Calculated properties

Crystal  Space group  Case  Functional  Debye characteristic temperature from elastic data [K]
KLaSn2O6  Cmmm  on the lattice of KLaTi2O6  GGA-PBEsol  576.5
ordered In0.375Ga0.625N  Pm, no. 6  -  GFN1-xTB (tight binding)  363.3
HfWO4  P4/mmm, no. 123  -  BLYP  473.0
Ga5InP4As2  Cm, no. 8  -  PET-OMat-S (machine-learned potential)  352.4